DFT results

formula & system & method & remark & infrared band strength per cell for out-of-plane polarisation [km/mol] \\
\hline
H-terminated Si(001)-(2×1) & band of the bend of SiH bonded to three Si (2 modes per cell) at the reacting site before the step BH3(g) + H* → BH2* + H2(g) (at a surface Ge atom next to Si), simulation cell of 2.4 nm² & PBEsol & not checked against measurements & 0.2 \\
α-cristobalite SiO2(101) with 4.9 single silanols per nm² & band of the Si-O stretch of OH bonded to Si (mixed with the motion of the slab's own bonds; one mode per cell) at the reacting site after the step O-H* + Ru(EtCp)(dmpd) → O-Ru(EtCp)* + Hdmpd (dmpd = 2,4-dimethylpentadienyl), 1.6 nm² cell & r2SCAN+rVV10 & not checked against measurements; the product may have lower forms & 55 \\